First-principles data

formula	case	method	remark	binding energy (positive if bound) relative to 2 separate atoms of interstitial H 5.3 Å into the GaN (Fermi level at the VBM of GaN) [eV]
N vacancy with added 2 H near the interface of pseudomorphic Al0.25Ga0.75N on GaN(0001)	interface 1 (Al0.25Ga0.75N on Ga-polar GaN(0001)), 1.6 Å into the GaN	DFT-HSE06	one site in one model; the passivant doesn't stay bonded at the defect; its depth differs with its charge; not checked against measurements	-0.59